| Compound | Symmetry | Functional | net spin moment [Bohr magnetons per atom] |
|---|---|---|---|
| Y6PtBr10 | P-1 | r2SCAN+rVV10 | 0.0 |